First-principles data

InGa2AlAs4 in P-42m
functional: DFT (LDA)
formation energy: -0.3 eV/atom

half-Heusler TiCoSb
functional: DFT-PBEsol
formation energy: -0.7 eV/atom

B2 ScCu
functional: DFT-PBEsol
formation energy: -0.3 eV/atom

Ta2WCN2 in P3m1
functional: DFT-PBEsol
formation energy: -0.9 eV/atom

hafnium tungsten carbide (HfWC2) in P-3m1
functional: DFT-PBEsol
formation energy: -0.1 eV/atom

intermetallic Ni2AgSn in Fm-3m
functional: PET-OMat-S (machine-learned potential)
formation energy: -0.1 eV/atom

half-Heusler TiNiSi
functional: DFT-PBEsol
formation energy: -0.8 eV/atom

zinc cadmium oxide (ZnCd3O4) in Pm-3m
functional: DFT-PBE
formation energy: -1.0 eV/atom

Li2SiO3 in Cmc21
functional: DFT-r2SCAN
remark: doubtful: it includes the strain energy of another functional's geometry
formation energy: -2.8 eV/atom
expt.: formation enthalpy -381.2 kcal/mol (single crystal, 298 K)

potassium cadmium arsenide (K4CdAs2) in R-3m
functional: DFT (LDA)
remark: doubtful: it includes the strain energy of another functional's geometry
formation energy: -0.4 eV/atom

delafossite CuScO2 in R-3m
functional: DFT (LDA)
remark: doubtful: it includes the strain energy of another functional's geometry
formation energy: -2.6 eV/atom

TiNbRu2 in P4/mmm
functional: DFT-r2SCAN
formation energy: -0.6 eV/atom

magnesium zinc fluoride (MgZn3F8) in Immm
functional: DFT-PBEsol
formation energy: -2.6 eV/atom

hafnium nickel silicide (HfNi2Si2) in I4/mmm
functional: DFT (LDA)
formation energy: -0.8 eV/atom

VNb3N4 in P-6m2
functional: WC
remark: doubtful: it includes the strain energy of another functional's geometry
formation energy: -1.5 eV/atom

hafnium titanium silicide (Hf2TiSi3) in P-3m1
functional: DFT-r2SCAN
formation energy: -0.6 eV/atom